{"compound": "Fm-3m Li2Se (110) covered by I4/mcm V5Si3 (110)", "method": "r2SCAN+rVV10", "remark": "this method failed a lab check: work of separation", "work of separation [J/m^2]": 1.08}
{"compound": "Tl (0001)/scheelite-structured BaWO4 (001)", "method": "r2SCAN+rVV10", "remark": "this method failed a lab check: a work of adhesion's change between two substrates", "work of separation [J/m^2]": 0.36, "work of adhesion (capped at twice the metal surface energy) [J/m^2]": 0.36, "equilibrium wetting angle θeq [deg]": 104}
{"compound": "P-4m2 HgCdTe2 (100) [zincblende (110)] covered by Pm-3m Ca3PN (110)", "method": "r2SCAN+rVV10", "work of separation [J/m^2]": 1.12, "smallest cross-interface atomic separation [Å]": 2.23, "interfacial dipole [eV]": -2.23}
{"compound": "Fm-3m CaF2 (110) covered by Pa-3 PdSb2 (110)", "method": "r2SCAN+rVV10", "remark": "this method failed a lab check: work of separation", "work of separation [J/m^2]": 0.47}
{"compound": "Fm-3m LiCl (100) covered by Ama2 Sr2SnS4 (100)", "method": "r2SCAN+rVV10", "work of separation [J/m^2]": 0.34, "smallest cross-interface atomic separation [Å]": 2.44, "interfacial dipole [eV]": -0.43}
{"compound": "I4/mmm MoSi2 (001) covered by P-6m2 WN (10-10)", "method": "r2SCAN+rVV10", "work of separation [J/m^2]": 1.83, "smallest cross-interface atomic separation [Å]": 1.84, "CPD [eV]": 0.45}
{"compound": "Pnma SrTa2O6 (100) covered by I-42d CuAlS2 (101)", "method": "r2SCAN+rVV10", "work of separation [J/m^2]": 1.40, "smallest cross-interface atomic separation [Å]": 1.77, "interfacial dipole [eV]": 2.18}
{"compound": "I-42d MgSiAs2 (100) covered by P63/mmc MnAs (10-10)", "method": "r2SCAN+rVV10", "remark": "this method failed a lab check: work of separation", "work of separation [J/m^2]": 1.15}